Task: estimate the HSE06 result for a Na-on-Ta substitution in rock salt CTa (1 in every 27 substituted) (remark: doubtful).
Answer: substitution energy 3.31 eV

Q: What does r2SCAN give for Ga substituting for Mg (site 1 of 2) in high-pressure clinoenstatite (MgSiO3) (space group C2/c) (1 in 12)?
A: The substitution energy is 5.29 eV.

Q: What does TM give for a Hf-on-Nb substitution in tetragonal NbSn4Ti (space group I4/mcm, no. 140) (1 in every 4 substituted) (remark: doubtful: it includes the strain energy of another functional's geometry)?
A: The substitution energy is 0.13 eV.

Task: estimate the r2SCAN+rVV10 result for a S-on-Se substitution (site 1 of 4) in rhombohedral GeSc2Se4 (space group R3m, no. 160) (1 in every 16 substituted).
Answer: substitution energy -0.06 eV

Task: estimate the HSE06 result for a Cd-on-Ag substitution in tetragonal AgPt3 (space group I4/mmm, no. 139) (1 in every 8 substituted).
Answer: substitution energy -1.15 eV

Q: What does WC give for a Co-on-Pt substitution (site 1 of 3) in rhombohedral Pt4Zr3 (space group R-3, no. 148) (1 in every 16 substituted) (remark: doubtful: it includes the strain energy of another functional's geometry)?
A: The substitution energy is 1.23 eV.

Task: estimate the PBEsol result for Sn substituting for Sb in Nb3Sb2Te5 (space group I-43m) (1 in 8) (remark: doubtful).
Answer: substitution energy 0.64 eV

Task: estimate the PBEsol result for Sc substituting for Hf (site 2 of 2) in Hf3Ta2NbC6 (space group P-3m1) (1 in 9) (remark: doubtful).
Answer: substitution energy 0.27 eV

Task: estimate the r2SCAN result for a Br-on-Cl substitution in orthorhombic ClH2LuO2 (space group Pnma, no. 62) (1 in every 8 substituted).
Answer: substitution energy 0.59 eV

Q: What does MACE-MPA-0 (machine-learned potential) give for Si substituting for Ge (site 5 of 6) in GeS2 (space group Pc) (1 in 12)?
A: The substitution energy is -1.00 eV.

Q: What does r2SCAN give for Sn substituting for In (next to 12 Cu, 3 Hf and 1 In) in HfCu8In3 (space group Cm) (1 in 9)?
A: The substitution energy is 0.46 eV.

Q: What does r2SCAN+rVV10 give for F substituting for O (next to 6 Ba) in Ba3NiO5 (space group I4/mcm) (1 in 20) (remark: doubtful: it includes the strain energy of another functional's geometry)?
A: The substitution energy is -3.66 eV.

Q: What does PBEsol give for Bi substituting for In (4-fold site) in Pt3In7 (space group Im-3m) (1 in 28)?
A: The substitution energy is 0.76 eV.

Q: What does PET-OMAD-S (machine-learned potential) give for a Bi-on-Sn substitution in hexagonal LaMgSn (space group P63/mmc, no. 194) (1 in every 12 substituted) (remark: doubtful: it relaxed to a cell whose proportions differ from the given one's by over 8%)?
A: The substitution energy is -0.06 eV.

Q: What does HSE06 give for a Pb-on-Al substitution (site 2 of 2) in monoclinic Al4Ga3N7 (space group C2/m, no. 12) (1 in every 16 substituted) (remark: doubtful: it includes the strain energy of another functional's geometry)?
A: The substitution energy is 8.92 eV.

Task: estimate the PET-MAD-S 1.6 (machine-learned potential) result for a Ge-on-As substitution in tetragonal AlAs (space group P42/mnm, no. 136) (1 in every 16 substituted).
Answer: substitution energy 1.95 eV